- LuCu2 in Imma: DFT (r2SCAN) (remark: not checked against measurements) open-sheet share of the Fermi surface area 86 %, S_h,closed/S_FS (area ratio, closed hole pockets to total Fermi surface) 12 %, S_e,closed/S_FS (area ratio, closed electron pockets to total Fermi surface) 3 %